Simulation summary

r²SCAN predicts that LiTaO3 (R3c, #161) (LiNbO3-type structure, in compression along [2-1-10], other stresses relaxed) has a length of the most stretched Ta–O bond at 0% compressive strain of 2.068 Å, a length of the most stretched Ta–O bond at 0.8% compressive strain of 2.075 Å, a length of the most stretched Ta–O bond at 2% compressive strain of 2.090 Å, a length of the most stretched Ta–O bond at 4% compressive strain of 2.115 Å, a length of the most stretched Ta–O bond at 6% compressive strain of 2.143 Å and a length of the most stretched Ta–O bond at 8% compressive strain of 2.175 Å.